DFT results

[r²SCAN] Sc6AsTe3Se2 (C2/m, no. 12): C46 = 19.4 GPa